Simulation summary

amorphous mixed oxide of indium, gallium and zinc in the atomic proportions 1:3:6, O atom (neighbours Ga at 1.90 Å (which has 4 O), Zn at 1.99 Å (4 O), Zn at 2.05 Å (5 O), Zn at 2.21 Å (4 O)), sample 3, generated by quenching, no defect introduced, smeared by 1 eV, energy axis anchored to the peak position measured for ZnO
functional: LAK with a full core hole on r2SCAN geometries
remark: not checked against measurements; a learned potential made the glass
O K-edge absorption cross section at the 1st of 3 peaks: 1.36 Mb
X-ray absorption cross-section σ at the 2nd of 3 O K-edge peaks: 0.62 Mb
O K-edge absorption cross section at the 3rd of 3 peaks: 0.52 Mb

MgO [Fm-3m], Li on Mg's site next to a vacancy of Mg, in its lowest form at each charge
functional: r²SCAN
remark: the supercell may bias an open shell's anisotropy; not checked against measurements
lower bound over defect orientations of the formation energy change per unit tensile biaxial strain in the (001) plane, charge -1, Fermi level at VBM: -16 meV/%
maximum dE_f/dε over defect orientations for biaxial tensile strain in the (001) plane, q = -1, EF at the VBM: -15 meV/%
dE_f/dε for uniaxial stress ∥ [110] (ε > 0 in tension, q = -1, EF = E_VBM, min. over orientations): -17 meV/%
maximum strain derivative of the defect formation energy over orientations, uniaxial tension along [110], charge state -1, Fermi level at the VBM: 2 meV/%

the aqueous cleavage of the Sc-N bond of Sc(OH)2(H2O)-NHSc(OH)2(H2O) (a cluster model of ScN) by acid hydrolysis with H3O⁺, 3 further explicit waters, etchant at 1 mol/L, hydrolysis
functional: ωB97M-V/SMD//B3LYP-D4
remark: this method missed its lab check; includes the metal's uptake of water; the metal may hold too few waters; forms with a further bridge, which can be much lower, were left out
electronic energy ΔE of the prereaction complex referenced to the free reactants: -196.5 kJ/mol
electronic energy of the transition state relative to the separated reactants (Sc-N breaks and H transfer): -144.6 kJ/mol
electronic energy of the post-reaction complex with respect to the separated reactants: -237.0 kJ/mol

monoclinic (P21/c) ZrO2 with La on 6.25% of the cation sites, Si on 3.12% of the cation sites and compensating vacancies on 1.56% of the O sites, stress-free, one quasi-random Zr29La2SiO63 cell
functional: r2SCAN+rVV10
remark: the monoclinic phase is strongly distorted
effective coordination number around O: 3.1
average bond distance of O to its bonded neighbors: 2.112 Å